Simulation summary

When hexagonal HfSe (#194) is calculated with HISS (remark: without LO-TO splitting), the highest optical phonon frequency at Γ is 210 cm⁻¹.

We ran MACE-MPA-0 (machine-learned potential) on tetragonal SrIrFeB2 (#119) (remark: without LO-TO splitting) and found that its highest optical phonon frequency at Γ is 629 cm⁻¹.

We ran DFT-HSE06 on orthorhombic Y2Ag2Ga (#65) (at the lattice parameters of Y2Cu2Ga) (remark: without LO-TO splitting) and found that its highest optical phonon frequency at Γ is 223 cm⁻¹.

We ran PET-OMat-S (machine-learned potential) on orthorhombic Ru2Ni2Co (#71) (remark: without LO-TO splitting) and found that its highest optical phonon frequency at Γ is 245 cm⁻¹.

We ran BEEF-vdW on Sc2SiS (R-3m) (remark: without LO-TO splitting) and found that its highest optical phonon frequency at Γ is 369 cm⁻¹.

We ran MACE-MPA-0 (machine-learned potential) on tetragonal YGaAl2 (#123) (remark: without LO-TO splitting) and found that its highest optical phonon frequency at Γ is 264 cm⁻¹.

When Mg2AgZn2Hg (C2/m) is calculated with PET-OMat-S (machine-learned potential) (remark: without LO-TO splitting), the highest optical phonon frequency at Γ is 244 cm⁻¹.

When rhombohedral ordered Sc0.5Al0.5N (#166) is calculated with GAM (remark: without LO-TO splitting), the highest optical phonon frequency at Γ is 646 cm⁻¹.